Simulation summary

When the Fe interstitial in MgSe₄Zn₃ (P4̄3m) (ordered alloy, elemental reference states for all atomic chemical potentials) is calculated with r²SCAN with HSE06 band edges (remark: a lower state may be missing; not checked against measurements), the formation energy with the Fermi level at midgap is 2.03 eV and the equilibrium charge state for a mid-gap Fermi level is 1 e.

We ran HSE06 hybrid DFT on Sn replacing Te in CdMg₃Te₄ (P4̄3m) (ordered alloy, elemental reference states for all atomic chemical potentials) (remark: not checked against measurements) and found that its formation energy with the Fermi level at midgap is 3.76 eV, its equilibrium charge state for a mid-gap Fermi level is 0.00 e, its defect formation energy ΔHD,q (q = +4, EF = EV) is 0.84 eV, its defect formation energy ΔHD,q (q = +2, EF = EV) is 1.76 eV, its defect formation energy ΔHD,q (q = 0, EF = EV) is 3.76 eV and its defect formation energy ΔHD,q (q = -1, EF = EV) is 5.46 eV.

We ran rev-vdW-DF2 with HSE06 band edges on P replacing O in α-NbO₂ (16f site, CN = 3 (Nb), mean bond length 2.04 Å, with elemental-phase reservoirs) (remark: a lower state may be missing; not checked against measurements) and found that its formation energy with the Fermi level at midgap is 5.84 eV and its equilibrium charge state for a mid-gap Fermi level is 1 e.

We ran r²SCAN with HSE06 band edges on interstitial Au in PbZrO3 (Pbam) (with the pure elements as reservoirs) (remark: a lower state may be missing; not checked against measurements) and found that its formation energy with the Fermi level at midgap is 2.87 eV and its equilibrium charge state for a mid-gap Fermi level is 1 e.

We ran HSE06 hybrid DFT on the Cu interstitial in rhombohedral AlLaO₃ (R3̄c) (Δμi = 0 for all elements, relative to the elemental phases) (remark: a lower state may be missing; not checked against measurements) and found that its formation energy with the Fermi level at midgap is 5.35 eV, its equilibrium charge state for a mid-gap Fermi level is 1 e, its defect formation energy ΔHD,q (q = +3, EF = EV) is -0.26 eV, its defect formation energy ΔHD,q (q = +2, EF = EV) is 0.33 eV, its defect formation energy ΔHD,q (q = +1, EF = EV) is 2.61 eV and its defect formation energy ΔHD,q (q = 0, EF = EV) is 7.72 eV.

When the Au interstitial in beta-MoSi₂ (P6₂22) (Δμi = 0 for all elements, relative to the elemental phases) is calculated with HSE06 hybrid DFT (remark: an unsure finite-size correction; a lower state may be missing; not checked against measurements), the formation energy with the Fermi level at midgap is 6.62 eV, the equilibrium charge state for a mid-gap Fermi level is 1 e, the defect formation energy ΔHD,q (q = +1, EF = EV) is 6.35 eV and the defect formation energy ΔHD,q (q = -1, EF = EV) is 7.17 eV.

We ran HSE06 hybrid DFT on Na replacing Pb in rock-salt PbSe (Δμi = 0 for all elements, relative to the elemental phases) (remark: not checked against measurements) and found that its formation energy with the Fermi level at midgap is -1.12 eV, its equilibrium charge state for a mid-gap Fermi level is -1 e and its defect formation energy ΔHD,q (q = -1, EF = EV) is -0.76 eV.

We ran rev-vdW-DF2 with HSE06 band edges on P replacing Sb in Al₂AsSb (P4̄m2) (ordered alloy, elemental reference states for all atomic chemical potentials) (remark: not checked against measurements) and found that its formation energy with the Fermi level at midgap is -1.05 eV and its equilibrium charge state for a mid-gap Fermi level is 0.00 e.

When Hf replacing Pb in galena (PbS) (Fm3̄m) (Δμi = 0 for all elements, relative to the elemental phases) is calculated with rev-vdW-DF2 with HSE06 band edges (remark: not checked against measurements), the formation energy with the Fermi level at midgap is -2.66 eV and the equilibrium charge state for a mid-gap Fermi level is 2 e.

When Be on Bi's site in rhombohedral Bi2Te3 (R-3m) (with the pure elements as reservoirs) is calculated with r²SCAN+rVV10 with HSE06 band edges (remark: not checked against measurements), the formation energy with the Fermi level at midgap is 0.61 eV and the equilibrium charge state for a mid-gap Fermi level is -1 e.

When K replacing Mg in MgO₂Zn (Pmc2₁) (ordered alloy, elemental reference states for all atomic chemical potentials) is calculated with r²SCAN with HSE06 band edges (remark: not converged with the cell's size; not checked against measurements), the formation energy with the Fermi level at midgap is 5.00 eV and the equilibrium charge state for a mid-gap Fermi level is -1 e.

When Pt on Zn's site in ZnTe (F-43m) (with the pure elements as reservoirs) is calculated with HSE06 hybrid DFT (remark: a hybrid suits this metal reservoir poorly; not checked against measurements), the formation energy with the Fermi level at midgap is 1.74 eV, the equilibrium charge state for a mid-gap Fermi level is -1 e, the defect formation energy ΔHD,q (q = +1, EF = EV) is 1.75 eV, the defect formation energy ΔHD,q (q = 0, EF = EV) is 1.93 eV, the defect formation energy ΔHD,q (q = -1, EF = EV) is 2.90 eV and the defect formation energy ΔHD,q (q = -2, EF = EV) is 4.65 eV.

When Mg replacing Ti in rhombohedral BaO₃Ti (Δμi = 0 for all elements, relative to the elemental phases) is calculated with rev-vdW-DF2 with HSE06 band edges (remark: not checked against measurements), the formation energy with the Fermi level at midgap is 3.43 eV and the equilibrium charge state for a mid-gap Fermi level is -2 e.

When Fe replacing Ga in Al₃GaP₄ (P4̄3m) (ordered alloy, elemental reference states for all atomic chemical potentials) is calculated with HSE06 hybrid DFT (remark: a hybrid suits this metal reservoir poorly; not checked against measurements), the formation energy with the Fermi level at midgap is 1.19 eV, the equilibrium charge state for a mid-gap Fermi level is -1 e, the defect formation energy ΔHD,q (q = 0, EF = EV) is 1.32 eV and the defect formation energy ΔHD,q (q = -1, EF = EV) is 2.34 eV.

We ran rev-vdW-DF2 with HSE06 band edges on the Si interstitial in orthorhombic Sb₂Se₃ (Δμi = 0 for all elements, relative to the elemental phases) (remark: a lower state may be missing; not checked against measurements) and found that its formation energy with the Fermi level at midgap is 0.08 eV and its equilibrium charge state for a mid-gap Fermi level is 2 e.

We ran r²SCAN+rVV10 with HSE06 band edges on K replacing As in As₂Se₃ (C2/m) (4i Wyckoff site, 3 Se neighbours, mean distance 2.47 Å, chemical potentials set to the elemental phases) (remark: not checked against measurements) and found that its formation energy with the Fermi level at midgap is -1.67 eV and its equilibrium charge state for a mid-gap Fermi level is -2 e.